Task: estimate the CCSD(T)//ωB97X-D3(BJ) result for the gas-phase reaction MoO2Br2 + Si(NH2)3 → MoOBr2 + Si(O)(NH2)3 (second reactant: a molecular model of a K centre, which is a threefold Si with an unpaired electron; surface modeled: silicon nitride) (remark: not checked against measurements; the pair has a much lower bound form, so the molecule may stay on the site instead).
Answer: H(products) − H(reactants) at 298 K 91.5 kJ mol⁻¹

Task: estimate the ωB97M-V//ωB97X-D3(BJ) result for the gas-phase protolysis InCl2I + HI → InClI2 + HCl.
Answer: H(products) − H(reactants) at 298 K -27.8 kJ mol⁻¹, Gibbs free energy change for the reaction at 100 °C and 1 bar -26.1 kJ mol⁻¹, Gibbs free energy change for the reaction at 200 °C and 1 bar -25.5 kJ mol⁻¹, Gibbs free energy change for the reaction at 300 °C and 1 bar -24.8 kJ mol⁻¹ and Gibbs free energy change for the reaction at 400 °C and 1 bar -24.2 kJ mol⁻¹